crystal, symmetry, case, method, cell parameter a [Å], b-axis length [Å], lattice constant c [Å], ρ [g/cm3], average nearest-neighbor distance [Å], shortest Co nearest-neighbour distance [Å]
CoPt2Ni, "Cm, monoclinic", -0.5% uniaxial strain along [100], GGA-PBEsol, 8.748, 2.670, 4.514, 16.30, 2.568, 2.567